First-principles data

fcc Ir(111) / 4 atomic planes of Mo2N (fcc metal with ordered N in half of its octahedral holes)(001) / fcc Ir(111) junction, listed from the bottom up, matched at 17:6:17 surface cells, strained by up to 2.1%, each crystal's close-packed rows turned from the last one's by 4° then 4°, the two leads aligned
functional: PBEsol
remark: the same calculation in r2SCAN missed its lab check; an idealized interface; a layer is distorted or partly rebuilt; a lower structure may exist
work of adhesion (between the Mo2N and the upper Ir): 4.35 J/m²